Calculated properties

According to PET-OMAD-S (machine-learned potential), Zr6V5BiC2 (R3m) (far pair) has a pair binding energy (negative = bound) of 0.250 eV.
According to DFT-HSE06, cubic Br6Rb2Re (111) (Fm-3m) (slab thickness = 12.1 Å) (remark: not the ground state) has a valence band maximum below the vacuum level of 6.53 eV.
At the DFT-r2SCAN level, a V_Sn^{×} center in trigonal In3La3RhSn2 (P31m) (27-atom host supercell, chemical potentials taken from the elemental phases) shows a formation energy E_f of 1.81 eV.
According to PET-OMat-S (machine-learned potential), BaCa2Br6 (P-31m) has a G_Hill of 7.08 GPa, a modulus of elasticity (Hill average) of 18.93 GPa, an elastic constant C11 of 31.01 GPa, an elastic constant C12 of 17.09 GPa, an elastic constant C13 of 15.06 GPa and an elastic constant C33 of 21.35 GPa.
At the TM level, Ru substituting for Fe in Nb2Fe3Co (R-3m) (1 in 12) shows a D(E) averaged from about 0.4 eV below to about 0.4 eV above EF of 1.206 states/eV per atom, a degree of spin polarisation around EF of -4.72 %, a total spin moment per cell of 14.87 Bohr magnetons and a maximum spin magnetic moment on a single atom of 1.480 Bohr magnetons.
At the DFT-r2SCAN level, tetragonal Ga2Ni5Sb (100) (I4/mmm) (slab thickness = 3.7 Å) (remark: doubtful: the average over energy may be far from the value at the Fermi level itself, and can even change the other way) shows a D(E) averaged from about 0.2 eV below to about 0.2 eV above EF of 0.575 states/eV per atom.
At the r2SCAN+rVV10 level, Si substituting for O (6-fold site) in KNbO3 (Amm2) (1 in 18) shows a total spin moment per cell of 2 Bohr magnetons.
According to DFT-r2SCAN, orthorhombic EuS2 (Immm) has a D(E) averaged from about 0.4 eV below to about 0.4 eV above EF of 1.097 states/eV per atom, a degree of spin polarisation around EF of 94.79 % and a maximum spin magnetic moment on a single atom of 6.159 Bohr magnetons.
According to r2SCAN+D3(BJ), a V_Y^{×} center in trigonal CI2Y2 (P-3m1) (45-atom host supercell, chemical potentials taken from the elemental phases) has a formation energy E_f of 6.77 eV.
According to DFT (LDA), an atomically thin sheet of hexagonal AsCo2Te2 (P63/mmc) (3L) has a D(E) averaged from about 0.2 eV below to about 0.2 eV above EF of 0.561 states/eV per atom.
At the DFT-PBEsol level, orthorhombic Ga2In2PSb3 (Amm2) shows a bulk modulus B0 of 51 GPa.
According to DFT (LDA), an As_Sb center in hexagonal Ca3NSb (P63/mmc) (1/6 substitution) (remark: doubtful: it includes the strain energy of another functional's geometry) has a substitution energy E_sub of 0.21 eV.
At the DFT-HSE06 level, orthorhombic Cu2La3Sn2 (100) (Immm) (slab thickness = 8.8 Å) (remark: doubtful: it includes the strain energy of another functional's geometry) shows a surface energy σ of 1.06 J m-2.
According to DFT-PBEsol, a neutral Zr interstitial in Zr4As3 (I-43d) (28-atom cell) has a D(E) averaged from about 0.4 eV below to about 0.4 eV above EF of 0.585 states/eV per atom.
At the HISS level, rhombohedral Se2SmTl (R-3m) shows a calculated Eg of 0.00 eV.
At the optB88-vdW level, a neutral C interstitial in Mg3AgCu2 (P4/mmm) (24-atom cell, from the pure elements) (remark: doubtful: it includes the strain energy of another functional's geometry) shows a formation energy E_f of 1.62 eV.
At the DFT-r2SCAN level, a neutral O vacancy (next to 1 Ti) in BaTiO3 (Pm) (30-atom cell, from the pure elements) (remark: doubtful: the cell, or its vacuum, may be too small for this result) shows a formation energy E_f of 5.69 eV.
According to DFT-r2SCAN, a neutral F interstitial in KNa2P (Pmmn) (32-atom cell) (remark: doubtful) has a total spin moment per cell of 0.999 Bohr magnetons.
According to DFT-PBEsol, the (11-20) surface of CrWCN (P3m1) (7.0 Å film) has a D(E) averaged from about 0.2 eV below to about 0.2 eV above EF of 0.476 states/eV per atom.
According to DFT-PBEsol, a slab model of the (0001) surface of Al2Cu2Ni (≈10-Å-thick layer with the outermost Al substituted by In, indices in the ordered crystal's lattice basis) has a mean nearest-neighbour (NN) spacing of 2.551 Å, a thickness d from the bottommost to the topmost atom of 8.608 Å and a separation between a replacement atom and the closest atom in the rest of the thin film of 2.843 Å.
According to DFT-r2SCAN, the (110) surface of ScNiSn (F-43m) (4.3 Å film) has a D(E) averaged from about 0.2 eV below to about 0.2 eV above EF of 1.005 states/eV per atom.
At the PET-OMat-S (machine-learned potential) level, tetragonal BeHg4Se5 (I-4) shows a G_Hill of 18.33 GPa, a modulus of elasticity (Hill average) of 48.59 GPa, an elastic constant C11 of 65.74 GPa, an elastic constant C12 of 33.04 GPa, an elastic constant C13 of 39.51 GPa and an elastic constant C33 of 62.38 GPa.
At the DFT (LDA) level, tetragonal InV2 (110) (I4/mmm) (slab thickness = 11.2 Å) shows a workfunction of 4.74 eV.
According to DFT-r2SCAN, tetragonal Ge2LaRhZn (100) (I-4m2) (slab thickness = 4.2 Å) has a surface energy σ of 1.21 J m-2.